{"compound": "Li2Zn3", "space_group": "P-3m1", "method": "DFT (r2SCAN)", "V/N [Å³ per atom]": 15.7}